Calculated properties

## amorphous InGaZnO4, In atom (with a share of the trapped electrons; neighbours O at 2.06, 2.31, 2.31 and 2.38 Å; nearest metal Zn at 2.86 Å; 1.63 Å from the defect) at an O vacancy (charge 0; the missing O was bonded to 3 In and 1 Zn; nearest metals Zn at 1.6 Å, In at 1.6 Å, In at 2.3 Å, In at 2.5 Å and Ga at 3.6 Å)
DFT (r2SCAN) results
remark: a learned potential made the glass
gain of s electrons in the atom's sphere (relative to the same atom without the defect): 0.12